Boltzmann equation in r2SCAN predicts that GaMg₂N₄P in Pmn2₁ has a Wigner coherence term as a fraction of the total lattice thermal conductivity at 300 K (r2SCAN, Boltzmann transport) of 0.49 %, an anisotropy factor κ_lat(max)/κ_lat(min) at T = 300 K from the BTE with the r2SCAN meta-GGA of 1.52, a worst-direction phonon thermal conductivity k_ph at 300 K (Boltzmann transport, r2SCAN) of 33.10 W/m-K, a mean relative phonon linewidth at 300 K (r2SCAN) of 0.6 % and an orientationally averaged κ_lat at 300 K from r2SCAN of 43.46 W/m-K.